Calculated properties

Calculations on the (100) facet of PtCoFe6 in Pm-3 with r2SCAN yield an E_surf of 2.3 J/m².
With r2SCAN, we obtain for the (210) facet of Ir8Rh8Sc6Ge7 in Fm-3m an E_surf of 1.9 J/m².
Calculations on the (2-1-12) surface of Cr2Te3 in P-31c with r2SCAN yield an E_surf of 0.5 J/m².
Calculations on the (201) surface of ScNi4P2 in P42/mnm (no spin) with r2SCAN yield an E_surf of 1.9 J/m².
Calculations on the (010) facet of CoFe4B3 in Cmcm with r2SCAN yield an E_surf of 2.5 J/m².
Calculations on the (231) surface of W4Al in I4/m with r2SCAN yield an E_surf of 3.2 J/m².
Calculations on the (101) facet of CoGd in I4_1/amd with r2SCAN yield an E_surf of 1.4 J/m².
With r2SCAN, we obtain for the (11-22) facet of Zr3N in P6_322 an E_surf of 2.1 J/m².
Calculations on the (011) facet of CoWNb2B3 in Cmcm with r2SCAN yield an E_surf of 3.6 J/m².
Calculations on the (0001) facet of Tl2Co8La3 in P-3m1 (differently terminated) with r2SCAN yield an E_surf of 0.6 J/m².
Calculations on the (110) facet of CoFeSb in F-43m with r2SCAN yield an E_surf of 1.5 J/m².
Calculations on the (102) surface of AgCuFe2Te4 in I-4 with r2SCAN+rVV10 yield an E_surf of 0.5 J/m².
Calculations on the (11-3) facet of Cu3GeO4 in C2/m with r2SCAN yield an E_surf of 0.9 J/m².
Calculations on the (100) surface of K2Sr3Si8 in P-43m with r2SCAN yield an E_surf of 0.1 J/m².
With r2SCAN, we obtain for the (11-21) facet of Fe2P in P-62m an E_surf of 1.4 J/m².
Calculations on the (101) facet of Al9Fe2 in P2_1/c with r2SCAN yield an E_surf of 1.3 J/m².